Simulation summary

DFT-LDA predicts that ordered AlP0.4As0.6 in R3m has a hole effective mass (harmonic mean over directions) of 0.285 m₀.
GGA-PBE predicts that ordered Ge0.5Si0.5O2 in F-43m (remark: doubtful) has a hole effective mass (harmonic mean over directions) of 1.689 m₀.